Computed values

compound, symmetry, system, method, remark, result
"In2O3: In2O3 with 4 F added and 1 O removed, in charge state −1, structure 1c3090", -, -, r2SCAN, -, energy from the start 0.04 eV
RhPtGe (rhodium platinum germanide), #62, (212) slab, r2SCAN, -, work function 4.94 eV
TiNb3WSi3 (titanium niobium tungsten silicide), #162, -, "a learned potential, which relaxed it where DFT didn't", -, "volume, as a learned potential alone relaxes it 15.35 Å³ per atom; formation energy, as a learned potential alone relaxes it -0.597 eV per atom; energy above rivals, as a learned potential alone relaxes it 49 meV per atom"
HO-Si-Si-OH dimer structure, -, -, PBE, -, strain and crowding energy 0.06 eV per dimer; ionisation energy 4.28 eV
Nb3B2 (niobium boride), #127, -, PBE, -, volume 12.8 Å³ per atom
Fe-Co-Ni compound FeCo2Ni, #225, -, r2SCAN, -, magnetic moment 1.78 μB per atom
IrPtSi3 (iridium platinum silicide), #164, "(10-10) slab, alternative termination", r2SCAN, -, surface energy 1.52 J/m²
Pd-Al compound PdAl12, #65, (010) slab, r2SCAN, -, surface energy 1.10 J/m²
Sr2Ca(BO3)2, #12, -, r2SCAN, -, formation energy -3.11 eV per atom
"HfO2: monoclinic HfO2 with 1 O and 1 H added, in charge state +1, structure a82e6a", -, -, PBEsol, -, energy from the start -0.38 eV
Ac-Pt-In-Sn compound AcPtInSn2, #129, (112) slab, RPBE, "on (112), nearest to Ac and Pt", energy of CH4's fragments side by side in RPBE 1.39 eV
LaGeCl, #166, -, r²SCAN+rVV10, -, density 5.15 g/cm³; energy above competing phases 99 meV/atom; cohesive energy 4.89 eV/atom; states at Fermi level 0.32 per eV per atom
ScBeAlC2 (scandium beryllium aluminum carbide), #10, -, r2SCAN, -, formation energy -0.51 eV per atom
Bi(IO3)2Cl, #147, -, r2SCAN, -, "hole mass in the heaviest direction 14.53 mₑ; holes' distance to the next band at their edge 0.30 eV; electrons' least distance to the next band, among the states near their edge 0.00 eV; holes' least distance to the next band, among the states near their edge 0.04 eV"
RaNiSi (radium nickel silicide), #62, -, r2SCAN, -, density 6.61 g/cm³; energy above competing phases 11 meV/atom; cohesive energy 4.02 eV/atom; states at Fermi level 0.66 per eV per atom
YZrSb, I4/mmm, -, r2SCAN, the magnetic order is undecided, largest atomic moment 0.10 μB; magnetisation 0.06 T; size of the spin polarisation at Fermi level 26 %; lead of parallel spins over the best other order 0.0 meV per magnetic atom
BaNi2Ge2 (barium nickel germanide), #139, -, r²SCAN+rVV10, -, volume 19.9 Å³ per atom
Cs2SnO3 (cesium tin oxide), #63, -, r2SCAN, -, volume 21.4 Å³ per atom
"CuGaO2 with 20% CuAlO2, doped with 10^20.5 cm⁻³ Mg, grown at 1100 °C with anion share 0.7 and copper share 1 and 10^−1 bar of hydrogen, annealed at 450 °C", -, -, r²SCAN, "hydrogen from H2 or its compound with the anion, whichever gives it the lower chemical potential", log10 of the holes per cm³ 20.07; acceptor level 0.470 eV
Tb-Hf-Al compound Tb2HfAl9, #123, -, r2SCAN, -, density 5.60 g/cm³; energy above competing phases 29 meV/atom; states at Fermi level 0.23 per eV per atom
Sr-Pd-Tl compound Sr2Pd6Tl, #12, (111) slab, r2SCAN, -, surface energy 0.98 J/m²
Sr4Ca2Se3Cl6, C2/m, -, r²SCAN+rVV10, -, formation energy -2.65 eV per atom
β-WB, #63, (111) slab, RPBE, -, adsorption energy of H by RPBE -0.14 eV
RhTeBr, #166, -, vdW-DF-cx, -, calculated band gap 0.00 eV